Calculated properties

* VNbGe4 [C2/m]: DFT (r2SCAN) ⟨d$_{NN}$⟩ (Nb site, 10-fold coordination) 2.765 Å